Simulation summary

Within DFT (r2SCAN), the (102) surface plane of LaCuAsP (P4/nmm) (remark: on (102), nearest to La and P) is found to have a r2SCAN NH3(g) dissociative chemisorption barrier of 0.00 eV, a dissociation barrier of adsorbed NH3 (r2SCAN) of 0.86 eV, a NH3 dissociation TS energy (r2SCAN) of 0.00 eV and a r2SCAN dissociative adsorption energy of NH3 (adjacent fragments) of -0.61 eV.
Within DFT (r2SCAN), the (110) surface of Th3Cu4Sn4 (Immm) (remark: on (110), with the saddle 0.12 eV below the gas) is found to have a r2SCAN NH3(g) dissociative chemisorption barrier of 0.00 eV.